Formula & Symmetry & Case & Method & Static dielectric constant ε_s (AMSET input) & Effective polar phonon energy [meV] \\
\hline
chalcopyrite MgSnSb2 & - & temperature: 600, bands: hse06, carriers: holes, doping: 19 & phonons at Γ and the response to a field (r²SCAN+rVV10) & 13.6 & 24 \\
KMo2O4 & P1 & temperature: 900, bands: hse06, carriers: electrons, doping: 19 & phonons at Γ and the response to a field (r²SCAN) & 66.3 & 41 \\
zinc-blende GaP & F-43m & temperature: 300, bands: hse06, carriers: holes, doping: 19 & phonons at Γ and the response to a field (r²SCAN) & 11.4 & 49 \\
CaMo2O4 & P-1 & temperature: 900, bands: hse06, carriers: electrons, doping: 19 & phonons at Γ and the response to a field (r²SCAN) & 13.9 & 64 \\
Co4Sn3Ge3Te6 & R-3 & temperature: 300, bands: hse06, carriers: electrons, doping: 19 & phonons at Γ and the response to a field (r²SCAN) & 31.5 & 24 \\
GeSbTe & P3m1 & temperature: 300, bands: hse06, carriers: electrons, doping: 19 & phonons at Γ and the response to a field (r²SCAN+rVV10) & 66.4 & 16 \\
Sb2TeSe2 & R3m & temperature: 600, bands: hse06, carriers: electrons, doping: 19 & phonons at Γ and the response to a field (r²SCAN+rVV10) & 131.7 & 20 \\
ordered W0.5Mo0.5Te2 & P-6m2 & temperature: 900, bands: hse06, carriers: electrons, doping: 19 & phonons at Γ and the response to a field (r²SCAN+rVV10) & 15.8 & 29 \\